{"compound": "RbSnF3", "space_group": "#11", "method": "DFT (r2SCAN)", "magnetic moment [Bohr magnetons per atom]": 0.00}
{"compound": "ScCuSn", "space_group": "#186", "method": "DFT (PBEsol)", "magnetic moment [Bohr magnetons per atom]": 0.00}
{"compound": "Mg2SiO4", "space_group": "#139", "method": "hybrid DFT (HSE06)", "magnetic moment [Bohr magnetons per atom]": 0.00}
{"compound": "IrOsO4", "space_group": "#109", "method": "DFT (r2SCAN)", "remark": "the magnetic order is undecided", "magnetic moment [Bohr magnetons per atom]": 0.00}
{"compound": "Na2RuONBr5", "space_group": "Pmn21", "method": "r2SCAN+rVV10", "magnetic moment [Bohr magnetons per atom]": 0.00}
{"compound": "MgBeF4", "space_group": "Cmcm", "method": "r2SCAN+rVV10", "magnetic moment [Bohr magnetons per atom]": 0.00}
{"compound": "CsBiTa2O7", "space_group": "#26", "method": "hybrid DFT (HSE06)", "magnetic moment [Bohr magnetons per atom]": 0.00}
{"compound": "BaAu2Sb2", "space_group": "#11", "method": "r2SCAN+rVV10", "magnetic moment [Bohr magnetons per atom]": 0.00}
{"compound": "Na3ZrSbO6", "space_group": "#167", "method": "DFT (r2SCAN)", "magnetic moment [Bohr magnetons per atom]": 0.00}
{"compound": "BaBe2Cl6", "space_group": "#5", "method": "r2SCAN+rVV10", "magnetic moment [Bohr magnetons per atom]": 0.00}
{"compound": "CaHf2N3", "space_group": "P63/mmc", "method": "DFT (PBEsol)", "magnetic moment [Bohr magnetons per atom]": 0.00}
{"compound": "AgGe2P3", "space_group": "#9", "method": "r2SCAN+rVV10", "magnetic moment [Bohr magnetons per atom]": 0.00}
{"compound": "In4S5", "space_group": "#6", "method": "hybrid DFT (HSE06)", "magnetic moment [Bohr magnetons per atom]": 0.00}
{"compound": "filled skutterudite BaRu4Sb12", "method": "DFT (r2SCAN)", "magnetic moment [Bohr magnetons per atom]": 0.00}
{"compound": "Na3VSe4", "space_group": "#217", "method": "DFT (r2SCAN)", "magnetic moment [Bohr magnetons per atom]": 0.00}
{"compound": "LiSr3TaO6", "space_group": "#167", "method": "hybrid DFT (HSE06)", "magnetic moment [Bohr magnetons per atom]": 0.00}